DFT results

compound & symmetry & theory & remark & result \\
\hline
Ag2CaGeSe4 & I222 & r2SCAN + SOC & The undoped crystal's own electrons and holes change the coefficient by 10 μV/K or more up to 10¹⁸ per cm³ at 300 K, up to 10¹⁹ at 600 K and up to 10¹⁹ at 900 K, and the second set's often at heavier doping and lower temperature too. Those values hang on the gap, and on giving electrons and holes the same relaxation time. r2SCAN usually makes a gap too narrow. HSE06 gives these bands a gap of 0.63 eV & intrinsic conductivity per unit relaxation time (σ/τ) at T = 300 K 0.028 ×10¹⁸ per Ω m s; intrinsic conductivity per unit relaxation time (σ/τ) at T = 600 K 0.51 ×10¹⁸ per Ω m s; intrinsic conductivity per unit relaxation time (σ/τ) at T = 900 K 1.7 ×10¹⁸ per Ω m s \\
LaCuTe2 (lanthanum copper telluride) & P21/c & r2SCAN+rVV10 & without LO-TO splitting & top zone-centre optical mode 156 cm⁻¹ \\